Calculated properties

Pb₄SnS₄Se [Cm, No. 8], (010) face, 6.3 Å thick film
functional: HSE06
surface formation energy: 0.40 J/m2